Calculated properties

Compound  Case  Method  Remark  Arrhenius activation energy for the forward reaction (250 °C) [eV]  log10[k₊ (s⁻¹)] for the forward reaction at 250 °C  log10 of the gross forward rate per site in s⁻¹ at 250 °C, not corrected for the reverse reaction
clean (110) facet of Mo  reaction 2 SiC4H11O3* → Si2C4H13O6* + C4H9* at a full inhibitor layer of butyltrihydroxysilane (bound by Si(nBu)(OH)3 → SiC4H11O3* + ½ H2; 5.2 per nm²), in-plane cell area 1.54 nm²  transition-state theory on optB88-vdW//r2SCAN+rVV10  r2SCAN+rVV10 missed its lab check on layers' densities and losses; from a constrained structure, not a true saddle; with estimated vibrations  2.39  -9.6  -9.6
clean TiN (100) facet  reaction CH3O3S* → CH3O2S* + O* at a full inhibitor layer of methanesulfonic acid (bound by MeSO3H → CH3SO3* + ½ H2; 5.6 per nm²), in-plane cell area 1.78 nm²  transition-state theory on rev-vdW-DF2//r2SCAN+rVV10  r2SCAN+rVV10 missed its lab check on layers' densities and losses; with estimated vibrations  1.77  -3.3  -3.3